(110)-oriented IrNiCuAl surface (space group F4̄3m), 6.2 Å slab by r2SCAN → calculated band-gap energy 0.00 eV
Ca₂PdH₄ (space group I4/mmm) by r2SCAN → a-axis length 3.550 Å, c lattice constant 13.81 Å
(112̄0)-oriented Pb₃Sn₂S₂Se₃ surface (space group R3m), 8.4 Å slab by MS0 (remark: doubtful: the cells may differ in a second way, such as a distortion that only some of them made, so their differences needn't come from the stated change) → conduction band minimum below the vacuum level 3.37 eV
(110)-oriented ordered PbSe₀.₅Te₀.₅ surface (space group P2/m), 11.5 Å slab by LDA → conduction band minimum below the vacuum level 4.38 eV
(100)-oriented Y₂RhNiAl surface (space group Imm2), 4.1 Å slab by HSE06 → calculated band-gap energy 0.00 eV
Ba₂Ag₃ZnAl₄ (space group P4̄m2), neutral Zn_Al (site 2 of 3), 40 atoms per supercell, pure elements as reference by HSE06 (remark: doubtful: it includes the strain energy of another functional's geometry) → E_form 0.14 eV
Nb₄SnC₂S (space group P6̄m2), neutral V_Sn, periodic cell with 32 atoms by HSE06 → electronic density of states near the Fermi level (within about 0.4 eV) 0.356 states/eV per atom
In4S2Se3Te, neutral Te-on-S antisite (site 1 of 2) in a sheet, 20-atom cell by PBEsol (remark: doubtful) → IP 5.64 eV
ilmenite-type ZnSnO3 (space group R-3), Cd substituting for Sn, 25% Cd by PBEsol+D3(BJ)+U → net μ_spin per cell 1.997 Bohr magnetons, largest single-site spin moment (m_max) 0.271 Bohr magnetons
HfZrTi₄N₆ (space group P3m1) by HSE06 → electronic density of states near the Fermi level (within about 0.4 eV) 0.314 states/eV per atom
(100)-oriented Mn₂Fe₅Al surface (space group I4/mmm), 7.7 Å slab by HSE06 (remark: doubtful) → WF 4.55 eV
Cd₂InSbO₆ (space group R3), neutral Hᵢ, 30 atoms per supercell, pure elements as reference by r2SCAN → E_form 0.74 eV
PdTl2F6 (space group P-3m1), (10-11) surface, 10.4 Å film by r2SCAN+SOC → surface formation energy 0.18 J m-2
(110)-oriented Ca₂LaCu surface (space group P4mm), 7.6 Å slab by LDA (remark: doubtful: it includes the strain energy of another functional's geometry) → surface formation energy 0.69 J m-2
Sc₅Pd₂Au (space group I4/mcm), Zr_Sc (12-fold site), on 1 of 20 sublattice sites by r2SCAN → substitution energy 0.48 eV
Sc₃Se, thin (001)-oriented layer, thickness ≈ 8 Å by mBEEF → calculated band-gap energy 0.00 eV
rhombohedral tetraaluminium tricarbide, Sb_Al (site 1 of 2), on 1 of 28 sublattice sites by TPSS (remark: doubtful: it includes the strain energy of another functional's geometry) → substitution energy 5.28 eV
(100)-oriented Rb₃AuI₂ surface (space group I4/mmm), 5.1 Å slab by SOGGA → IP 4.99 eV
PdAuAl₂ (space group Pmn2₁) by PBEsol (remark: doubtful: the cell and its end members may not have kept one structure) → mixing energy relative to AuAl and PdAl in the Pnma structure -34.55 meV atom⁻¹
HfZr₅NbN₇ (space group R3m), neutral V_N (site 3 of 7), periodic cell with 42 atoms by PBEsol → electronic density of states near the Fermi level (within about 0.4 eV) 0.329 states/eV per atom
LaPdGe2Si (space group I4mm) by PBEsol (remark: without LO-TO splitting) → maximum zone-center phonon frequency (no LO-TO splitting) 347 cm^-1
Ti (titanium) (space group P6/mmm) by PBEsol → electronic density of states near the Fermi level (within about 0.2 eV) 0.992 states/eV per atom, mean carrier speed at the Fermi energy 2.334 10⁵ m/s
Ba3GeO (space group Pnma), (001) surface, 11.2 Å film by MACE-MPA-0 (machine-learned potential) → surface formation energy 0.32 J m-2
Y₃SnTe₂ (space group C2/c), P_Te (site 2 of 2), on 1 of 12 sublattice sites by r2SCAN → substitution energy -0.36 eV